Crystal; Symmetry; Case; Functional; Remark; Result
monoclinic HfO2; P2_1/c; N substituting for O, 3-fold Hf-coordinated O site, mean distance 2.08 Å, total magnetic moment 1 μB for q = +6 and 0 μB for q = +5, metastable configuration for q = +5; r2SCAN; "it has rearranged away from the named sites; an unsure charge correction; other motions may carry the capture; one charge would lose its carrier to a band; from an extrapolated curve; such barriers missed their lab check, and real ones can be far lower"; nonradiative electron capture barrier in the Marcus approximation, charge state +6 before capture 1.72 eV
Si; -; interstitial Au, total magnetic moment 1 μB for q = 0 and 0 μB for q = -1, metastable configuration at q = 0; r2SCAN; "one charge is never the lowest (negative U); the carrier changes its orbital on the way; one vibration describes it poorly; from an extrapolated curve; such barriers missed their lab check, and real ones can be far lower"; "nonradiative electron capture barrier in the Marcus approximation, charge state 0 before capture 0.21 eV; ΔEb for h⁺ capture (Marcus), initial charge state -1 0.01 eV"